GGA-PBEsol run on C-doped tetragonal (P42/nmc) ZrO2 with C on 3.12% of anion sites and charge-compensating O vacancies on 3.12% of O sites, stress-free, Zr32C2O60 cell (remark: not checked against measurements) finished: shortest cell edge in the pseudocubic setting = 5.082 Å, median of the three pseudocubic lattice parameters = 5.088 Å, maximum pseudocubic lattice parameter = 5.137 Å
GGA-PBEsol run on centrosymmetric orthorhombic Hf0.5Zr0.5O2 (Pbcn), clamped to the polar phase's (101) plane at +2% biaxial strain, in its own lowest orientation, one quasi-random Hf16Zr16O64 cell (remark: not checked against measurements) finished: shortest cell edge in the pseudocubic setting = 4.987 Å, median of the three pseudocubic lattice parameters = 5.135 Å, maximum pseudocubic lattice parameter = 5.605 Å